First-principles data

| Crystal | Space group | Method | Remark | Result |
|---|---|---|---|---|
| strontium selenide (100) covered by gold(100) | - | r2SCAN+rVV10 with HSE06 band edges | this method failed a lab check: a barrier's change between two metals on one substrate | electron barrier 1.25 eV; hole barrier 1.69 eV |
| lithium fluoride (100)/BaZrN2(001) stack | - | r2SCAN+rVV10 | - | work of separation 0.493 J/m²; shortest distance across 2.18 Å; interface dipole 1.36 eV |
| 2D heterostructure PtSSe/W0.5Mo0.5Te2 | - | r2SCAN+rVV10 with HSE06 band edges | this method failed a lab check: barrier for holes | hole barrier from the lower sheet into the upper 1.06 eV |
| Na2Bi2ZrTi3O12 | P4 | DFT (r2SCAN) | - | formation energy -2.65 eV/atom |